Calculated properties

In4AlSb2As3 [R3m] / r2SCAN / volumetric mass density: 5.281 g/cm³ / nearest-neighbor distance averaged over all atoms: 2.655 Å / length of lattice vector a: 4.395 Å / c lattice constant: 53.81 Å / mean distance between the antimony site and the 4 closest atoms: 2.731 Å
Bi₂CuGe [I4̄2d, No. 122] / r2SCAN / volumetric mass density: 7.761 g/cm³ / nearest-neighbor distance averaged over all atoms: 2.644 Å / length of lattice vector a: 6.253 Å / c lattice constant: 12.13 Å / mean distance between the copper site and the 4 closest atoms: 2.604 Å
Cl₆InPd [P1̄, No. 2] / r2SCAN / volumetric mass density: 3.881 g/cm³ / nearest-neighbor distance averaged over all atoms: 2.394 Å / length of lattice vector a: 6.091 Å / unit-cell edge length b: 6.106 Å / c lattice constant: 6.598 Å / mean distance between the indium site and the 6 closest atoms: 2.553 Å
TiBiO3 [R-3c] / r2SCAN / volumetric mass density: 8.367 g/cm³ / nearest-neighbor distance averaged over all atoms: 2.097 Å / length of lattice vector a: 5.737 Å / c lattice constant: 12.74 Å / mean distance between the bismuth site and the 6 closest atoms: 2.563 Å